First-principles data

r2SCAN gives Co8N [Fm-3m, no. 225] (strained +4.5% in shear between [001] and [110]) a density of states within about 0.2 eV of the Fermi level of 0.764 states/eV per atom, a spin polarisation near the Fermi level of -68.16 %, a largest spin moment on one atom of 2.093 μB, an energy relative to the unstrained cell of 7.944 meV/atom and a shear stress of 5.516 GPa.